DFT results

NbPt [P4/mmm] by HSE06 hybrid DFT -> average DOS within approximately ±0.4 eV of the Fermi level 0.435 states/eV per atom
CaNiSi2 [C2/m] by DFT (PBEsol) -> average DOS within approximately ±0.4 eV of the Fermi level 0.342 states/eV per atom, highest Γ-point phonon frequency of the simulation cell 373.9 cm-1